DFT results

compound & case & functional & remark & shortest d(Ta–N) [angstrom] & average change in host bond vectors far from the dopant sites [angstrom] \\
\hline
I41/amd TiO2 (anatase) as a freestanding (101) slab 6 cation layers thick & 2×1, no adsorbates, 1 Ta_Ti + 1 N_O / 39 Å², dopants in cation layer 2 counted from the surface & r2SCAN+rVV10 & not checked against measurements & 1.92 & 0.00 \\